Ti$_4$Ir$_3$ (space group P-1), neutral V$_\text{Ti}$ (site 5 of 5), Ti-rich limit, 28-atom supercell by GGA-PBEsol → formation energy E$_f$ 2.7 eV
ordered InP$_{0.25}$Sb$_{0.75}$ (space group R3m), neutral Sb$_\text{i}$, pure-element reservoirs, 32-atom supercell by r²SCAN (remark: doubtful: a label or description may not fit the structure that was computed) → formation energy E$_f$ 2.3 eV